| Formula | Case | Theory | Remark | Result |
|---|---|---|---|---|
| perovskite BaTiO₃ with 1 Ba replaced by Ca and 1 Ti by Zr in a supercell of 8 formula units | single SQS cell, stress σ = 0, SG R3m, pseudocubic setting with a ≤ b ≤ c | DFT-LDA | not checked against measurements | lattice constant a 3.965 Å; lattice constant b 3.965 Å; lattice constant c 3.965 Å; volume per formula unit 62.33 Å³; mean bond angle at the anions that join octahedra 173.0 degrees; largest deviation of a cell angle from 90° 0.2 degrees |
| polar o-HfO₂ co-doped with cation-site Al (6.25%) and anion-site H (3.12%) | zero external stress, random alloy modelled by one Hf₃₀Al₂O₆₂H₂ SQS | DFT-LDA | not checked against measurements | lattice constant a 5.179 Å; lattice constant b 4.950 Å; lattice constant c 4.960 Å |
| zincblende ZnS with 4.17% Mg cation substitution | zero external stress, random alloy modelled by one Zn₄₆Mg₂S₄₈ SQS | DFT-LDA | not checked against measurements | lattice constant a 5.309 Å |
| (110)-oriented CaTiO₃/CaHfO₃ perovskite superlattice | cation planes per layer: 1 and 1 alternating, stress: 0, space group: P21/c, axes: pseudocubic, a ≤ b | DFT (PBEsol) | not checked against measurements | lattice constant a 3.879 Å; lattice constant b 3.882 Å; lattice constant c 3.954 Å; volume per formula unit 59.53 Å³; mean bond angle at the anions that join octahedra 148.5 degrees; largest deviation of a cell angle from 90° 1.6 degrees |
| NaCl-type GaN with 8.33% Li and 16.7% Si substitution on the cation sublattice | zero external stress, random alloy modelled by one Ga₃₆Si₈Li₄N₄₈ SQS | r2SCAN+rVV10 | not checked against measurements | lattice constant a 4.172 Å |
| vacancy-compensated Sc-doped ZnO in the layered hexagonal phase, kept flat, with 8.33% Sc and 4.17% vacancies per cation site | zero external stress, random alloy modelled by one Zn₄₂Sc₄O₄₈ SQS | r2SCAN meta-GGA | - | lattice constant a 3.432 Å; lattice constant c 4.486 Å |
| zb-ZnO:Li,Y with Li on 16.7% and Y on 16.7% of cation sites | zero external stress, random alloy modelled by one Zn₃₂Li₈Y₈O₄₈ SQS | DFT-LDA | not checked against measurements | lattice constant a 4.546 Å |
| (Mg, Zr) co-doped layered hexagonal GaN with 8.33% Mg and 8.33% Zr on the cation sites, layers held flat | Ga₄₀Mg₄Zr₄N₄₈ SQS supercell, one configuration, coherent with wurtzite (0001) at 0% biaxial strain | DFT (PBEsol) | not checked against measurements | lattice constant a 3.237 Å; lattice constant c 4.978 Å |